{"compound": "ordered Sb2S0.5Te2.5", "space_group": "P1", "system": "chlorine-on-tellurium substitution (ClTe) (site 3 of 5), substitution level 1/15", "method": "DFT (LDA)", "theoretical energy separation between the highest filled and lowest empty states [eV]": 0.000}
{"compound": "Si4Ge3Sn", "space_group": "R3m", "system": "Ga substituting for Sn, 1 in 4", "method": "DFT (LDA)", "theoretical energy separation between the highest filled and lowest empty states [eV]": 0.000}
{"compound": "HfSnPtSe6", "space_group": "P3m1", "system": "Bi substituting for Sn, 1 in 4", "method": "PBE+D3(BJ)", "theoretical energy separation between the highest filled and lowest empty states [eV]": 0.000}
{"compound": "CaB6", "space_group": "Pm-3m", "system": "C substituting for B, 8.33% C", "method": "TPSS", "theoretical energy separation between the highest filled and lowest empty states [eV]": 0.000}